First-principles data

* Mg₆S₃Se₂Te [No. 1]: r2SCAN Debye temperature ΘD from the average sound velocity 288.7 K
* ZrNiCuSi₂ (zirconium nickel copper silicide) [No. 119]: PBEsol softest optical mode frequency at q = 0 (negative if unstable) 165.3 1/cm
* Ca2PF [Pmmn]: r2SCAN (remark: without LO-TO splitting) maximum zone-center phonon frequency (no LO-TO splitting) 347 1/cm
* MoAu6Zn [P4/mmm]: MACE-MPA-0 (machine-learned potential) B0 130 GPa